{"compound": "Zr3Ta5N6", "space_group": "C2/m", "method": "BEEF-vdW", "volume per atom [Å3/atom]": 12.7}